compound & symmetry & case & experimental value & theory & remark & result \\
\hline
MnRu4Pb3 & I4/mmm & +0.8% biaxial strain in the (001) plane & - & HSE06 & - & magnetic moment 0.00 μB per atom \\
Ca2CdZnSe4 & I-42m & - & - & r2SCAN & - & hole mass (harmonic mean over directions) 1.667 m_e \\
ZrRhPdAg & Pmmm & - & - & PBEsol & - & volume 15.9 Å³ per atom \\
MoMnGaC & P-3m1 & - & - & PBEsol & without LO-TO splitting & highest zone-center phonon 684 cm⁻¹ \\
Sn4S6SeTe & P3m1 & - & - & rev-vdW-DF2 & - & volume 24.5 Å³ per atom \\
scandium monoselenide & P6_3/mmc & - & - & r2SCAN+rVV10 & - & bulk modulus 90 GPa \\
Li2CaGe & Fm-3m & - & - & PET-OMAD-S (machine-learned potential) & - & volume 17.5 Å³ per atom \\
Ba2LaTaO6 & R-3 & -1.5% isotropic strain within the (11-20) plane & - & r2SCAN & doubtful: two programs disagree under PBEsol & electron effective mass 0.77 electron masses \\
TlCuO2 & P6_3/mmc & - & - & TM & - & density of states within about 0.2 eV of the Fermi level 0.536 states/eV per atom \\
Cu6MgGe & Amm2 & - & - & MS-B86bl & doubtful: it includes the strain energy of another functional's geometry & formation energy -0.05 eV per atom \\
CuCl2 & - & sheet, +2.4% uniaxial strain in its plane, at right angles to a shortest lattice vector, other dimensions held & - & r2SCAN & - & electron affinity 6.29 eV \\
Al5NAs2Sb2 & Cm & at 2 gigapascals & - & TPSS & - & reflectance at 589 nm 30.91 %; refractive index at 589 nm 3.473; extinction coefficient at 589 nm 0.316; refractive index at 193 nm 1.258; extinction coefficient at 193 nm 2.487 \\
Cs2InSb & P21/m & - & - & AM05 & - & calculated smallest direct gap 0.363 eV \\
anatase-type stannic oxide & - & - & SnO2 (tetragonal, P42/mnm): band gap = 3.6 eV & HSE06 & - & calculated band gap 3.45 eV \\
Sr4In2Cu6Sn3Ge5 & Fmm2 & - & - & HSE06 & - & volume 21.4 Å³ per atom \\
Ge4Se3Te & Pm & +1.6% uniaxial strain along [010], other dimensions held & - & HSE06 & - & calculated smallest direct gap 1.229 eV \\
C2H5N11O2 & P-1 & at 4.5 gigapascals & - & r2SCAN+D3(BJ)-ATM & doubtful & hole mass (harmonic mean over directions) 7.108 m_e \\
Ti2Nb2CrN5 & R-3m & R-3m ordered phase, 29% dissimilar pairs & - & MACE-MPA-0 (machine-learned potential) & - & volume 9.9 Å³ per atom \\
NpS & Pm-3m & - & - & MACE-MPA-0 (machine-learned potential) & - & shear modulus (Hill average) 32.56 GPa; Young's modulus (Hill average) 88.20 GPa; elastic constant C11 166.3 GPa; elastic constant C12 68.41 GPa; elastic constant C44 24.64 GPa; Poisson's ratio (Hill average) 0.354 \\
Ti6NbAl5 & Cmmm & +0.8% isotropic strain within the (010) plane & - & HSE06 & - & calculated band gap 0.00 eV \\
Rb2Sn2AsBi & P3m1 & lattice parameters set to Rb2Sn2SbBi values & - & PBEsol+D3(BJ) & - & calculated smallest direct gap 0.233 eV \\
Li2PdIn & F-43m & - & - & vdW-DF-cx & - & volume 16.3 Å³ per atom \\
InSb2Al2P5 & C222_1 & - & - & r2SCAN & - & density of states within about 0.4 eV of the Fermi level 0.359 states/eV per atom \\
Cu2InBi & Pmm2 & - & - & LDA & - & volume 18.9 Å³ per atom \\